Calculated properties

Task: estimate the rev-vdW-DF2 result for SiHCl3 adsorbed on Si-terminated NiSi2(111) precovered with 8.7 Cl per nm² (1.15 nm² cell) (remark: the surface itself rearranges).
Answer: d_max(Cl-Si) within the adsorbate 2.05 Å and internal Si-H bond length of the adsorbate 1.48 Å